Simulation summary

amorphous In-Zn oxide (In:Zn = 2:1), In atom (bonded to 5 O; to 6 O without the defect; 2.74 Å from the defect) at an O vacancy holding one H (charge +1; as H on metal; the missing O was bonded to 4 In and 1 Zn; nearest metals Zn at 2.1 Å, In at 2.3 Å, In at 2.3 Å, In at 2.5 Å and In at 2.7 Å) by HSE06 on r2SCAN geometries (remark: such values missed their lab check, which had only other elements; a learned potential made the glass) -> quadrupole coupling C_Q of ¹¹⁵In 254 MHz
baddeleyite-type hafnium oxide, hydrogen–lanthanum defect pair (H_i–La_Hf), charge 0, C1 symmetry, local vibrational mode: the highest of 2, mainly a stretch of O-H by DFT-r2SCAN (remark: the neighbours' giving way would lower it by roughly 2%) -> anharmonic fundamental wavenumber (along this mode alone) 3307 cm-1, anharmonic first-overtone wavenumber 6408 cm-1, anharmonic fundamental wavenumber (with D in place of H) 2445 cm-1, anharmonic H/D wavenumber ratio 1.353, anharmonic change of the wavenumber (from the harmonic one) -5.6 %
Cl substituting for Mo at the (103)[010] symmetric tilt grain boundary in C11b MoSi2, one solute atom per 0.99 nm² by RPBE (remark: not checked against measurements) -> segregation energy from a substitutional site in bulk MoSi2 (negative if bound) (most stable site) -0.88 eV
In-Zn-O in the amorphous phase (In:Zn at. ratio 1:1), O atom (bonded to 3 In and 1 Zn; 2.75 Å from the defect) at interstitial H (charge +1; as a hydroxyl; nearest metals In at 2.6 Å, In at 2.7 Å, In at 2.8 Å, Zn at 3.0 Å and In at 3.1 Å) by DFT-r2SCAN (remark: not checked against measurements; a learned potential made the glass; without the cell's charged background, about 0.2 eV higher per unit of positive charge; with the core hole its sign may differ) -> initial-state O 1s binding-energy shift (relative to its element's mean in the defect-free film) 0.11 eV, initial-state O 1s binding-energy shift (relative to the same atom without the defect) 0.17 eV